First-principles data

Compound	Space group	Case	Functional	Remark	Result
CuAu-ordered Ga0.5Al0.5As	P-4m2, tetragonal	substitutional Co impurity at the Ga site (Co_Ga), ordered alloy	r²SCAN	-	unpaired electrons (charge -1) 3; local moment on the Co atom (charge -1, in its PAW sphere) 2.24 μB
an O vacancy holding one H in amorphous In-Mg oxide (In:Mg = 5:1)	-	mean over sites, Fermi level at the conduction band minimum, against ½O2 and ½H2	HISS	a learned potential made the glass; not checked against measurements	formation energy (charge +1) 3.29 eV
amorphous Ga-Zn oxide (Ga:Zn = 1:1)	-	Zn atom (bonded to 4 O; 3.78 Å from the defect) at an O vacancy (charge +2; the missing O was bonded to 3 Ga; nearest metals Ga at 1.8 Å, Ga at 2.2 Å, Ga at 2.5 Å, Zn at 2.9 Å and Zn at 3.8 Å)	LAK on r2SCAN geometries	such values missed their lab check; a learned potential made the glass; includes a lasting rearrangement of the glass	quadrupole coupling C_Q of ⁶⁷Zn 20.5 MHz
gas-phase abstraction Al(N(CH3)2)3 + CH3 → Al(CH3NCH2)(N(CH3)2)2 + CH4	-	-	ωB97X-D3(BJ)	-	C-H distance (reacting bond in the first reactant) 1.11 Å; C-H Mayer bond order (reacting bond in the first reactant) 0.95; Hirshfeld charge on the Al in the first reactant 0.58 e; Hirshfeld charge on the C at the reaction site in the first reactant -0.07 e